Compound & Symmetry & System & Theory & Remark & Smallest-magnitude principal value of the ²⁹Si hyperfine tensor [MHz] & ²⁹Si principal hyperfine coupling constant (intermediate in magnitude) [MHz] & ²⁹Si HF tensor principal value A$_{ii}$ (largest in magnitude) [MHz] \\
\hline
β-Si$_3$N$_4$ & P6$_3$/m, #176 & Ge on the Si site, charge -1, spin 1/2, about Cs symmetry, nucleus: Si with 4 N at 1.70 to 1.75 Å, 3.15 Å from the atom with the most spin & hybrid DFT (HSE06) & this charge is never the stable one; the isotropic part lacks core polarization & -19.5 & -19.6 & -22.9 \\
Si & - & pair made of a monovacancy and an In substitutional, charge -1, spin 1, about D3d symmetry, nucleus: Si with 4 Si at 2.35 to 2.36 Å, 3.91 Å from the atom with the most spin, mean of 12 alike & hybrid DFT (HSE06) & rough, as it's sensitive to the k-mesh; the isotropic part lacks core polarization & -3.61 & -3.71 & -7.56 \\
4H-SiC & P6$_3$mc, #186 & Ti interstitial, 4H polytype, charge +2, spin 1, about C3v symmetry, nucleus: Si with 4 C at 1.88 Å, 3.95 Å from the atom with the most spin, mean of 3 alike & hybrid DFT (HSE06) & the isotropic part lacks core polarization & 4.56 & 4.66 & 5.21 \\
low quartz (SiO$_2$) & - & pair made of the F interstitial and N on the O site, charge +1, spin 1/2, about C1 symmetry, nucleus: Si with 3 O at 1.58 Å and 1 N at 1.84 Å, 1.84 Å from the atom with the most spin & hybrid DFT (HSE06) & the isotropic part lacks core polarization & 24.5 & 24.8 & 25.5 \\